| Formula | Symmetry | Method | Remark | Energy of mixing from ScSeCl and ScTeCl in the Pmmn structure [meV/atom] |
|---|---|---|---|---|
| Sc2TeSeCl2 | C2/c | DFT (LDA) | doubtful: it includes the strain energy of another functional's geometry | 7.362 |